{"formula": "clean GaAs(001) with the c(4×4)β reconstruction", "case": "neutral S atom on As's site, 1.28 nm² cell", "xc": "HSE06-D3(BJ)//r2SCAN+rVV10", "remark": "r2SCAN+rVV10 missed its lab check; may include the trapping of the dopant's carrier", "segregation energy from the eighth atomic layer to the top atomic layer (negative if favourable) [eV]": 0.04, "segregation energy from the eighth atomic layer to the fourth atomic layer (negative if favourable) [eV]": -0.62, "segregation energy from the eighth atomic layer to the sixth atomic layer (negative if favourable) [eV]": -0.15}
{"formula": "H/Si(111)", "case": "neutral Te atom on Si's site, 1.15 nm² cell", "xc": "rev-vdW-DF2//r2SCAN+rVV10", "remark": "r2SCAN+rVV10 missed its lab check", "segregation energy from the eighth atomic layer to the top atomic layer (negative if favourable) [eV]": 0.94, "segregation energy from the eighth atomic layer to the fourth atomic layer (negative if favourable) [eV]": 0.02, "segregation energy from the eighth atomic layer to the top atomic layer, with that site's H gone to the gas as ½ H2 (negative if favourable) [eV]": -1.46}
{"formula": "H-covered Ge(111)", "case": "neutral Bi atom on Ge's site, 1.25 nm² cell", "xc": "RPBE//r2SCAN+rVV10", "remark": "r2SCAN+rVV10 missed its lab check", "segregation energy from the eighth atomic layer to the top atomic layer (negative if favourable) [eV]": 0.03, "segregation energy from the eighth atomic layer to the second atomic layer (negative if favourable) [eV]": 0.12, "segregation energy from the eighth atomic layer to the third atomic layer (negative if favourable) [eV]": -0.02, "segregation energy from the eighth atomic layer to the fourth atomic layer (negative if favourable) [eV]": 0.01, "segregation energy from the eighth atomic layer to the top atomic layer, with that site's H gone to the gas as ½ H2 (negative if favourable) [eV]": -1.53}